First-principles data

Q: What does PBE give for Fe4CoCuNi2 (P4/mmm) (1 + 1 superlattice)?
A: The formation energy is 0.02 eV/atom.

Q: What does r2SCAN give for CdHgS2 (Pca21) (2 + 2 superlattice)?
A: The density is 6.063 g/cm³, the mean distance to the nearest neighbour is 2.552 Å, the lattice constant a is 7.249 Å, the lattice constant b is 8.356 Å, the lattice constant c is 6.821 Å and the mean distance from Cd to its 4 nearest neighbours is 2.549 Å.

Task: estimate the PBE result for Al3PAs2 (I-4m2).
Answer: formation energy -0.53 eV/atom

Q: What does PBE give for Na2TaNbO6 (R3)?
A: The lattice constant a is 5.544 Å, the lattice constant c is 13.82 Å, the density is 5.628 g/cm³, the mean distance to the nearest neighbour is 2.026 Å and the mean distance from Na to its 6 nearest neighbours is 2.522 Å.

Task: estimate the MACE-MPA-0 (machine-learned potential) result for 2H-CuInO2 (P6_3/mmc).
Answer: formation energy -1.28 eV/atom

Task: estimate the revTPSS result for PdRuFe4 (Cmmm) (1 + 1 superlattice).
Answer: calculated band gap 0.00 eV

Task: estimate the PBE result for Cd3ZnS2TeSe (Pm) (1 + 1 superlattice) (remark: doubtful: the gap is so narrow that the bands may be crossed or inverted).
Answer: calculated band gap 0.08 eV

Task: estimate the MACE-MPA-0 (machine-learned potential) result for Ir2Au3 (Immm).
Answer: volume 16.4 Å³/atom